- CaY2Se3 (P-3m1): r2SCAN meta-GGA shear modulus 35.4 GPa, Young's modulus 90.8 GPa, Poisson ratio 0.28, density 5.13 g/cm³, hydrostatic bulk modulus 70.0 GPa, universal anisotropy index 2.2
- KSmS2 (R-3m): r2SCAN+rVV10 shear modulus 30.5 GPa, Young's modulus 75.3 GPa, Poisson ratio 0.24, density 3.96 g/cm³, hydrostatic bulk modulus 46.9 GPa, universal anisotropy index 0.55
- Ti2Pd4In3 (C2/m): r2SCAN meta-GGA shear modulus 27.9 GPa, Young's modulus 77.9 GPa, Poisson ratio 0.39, density 9.24 g/cm³, hydrostatic bulk modulus 117 GPa, universal anisotropy index 2.3
- Zr5Zn4Ga (P4/mmm): r2SCAN meta-GGA shear modulus 33.2 GPa, Young's modulus 90.9 GPa, Poisson ratio 0.37, density 7.09 g/cm³, hydrostatic bulk modulus 114 GPa, universal anisotropy index 6.8